First-principles data

With r2SCAN+U, we obtain for hexagonal CuCo2AuO4 (P-6m2, #187) (temperature: 300) a lattice thermal conductivity along c at 300 K by the Boltzmann equation in r2SCAN+U of 35.38 W/(m K).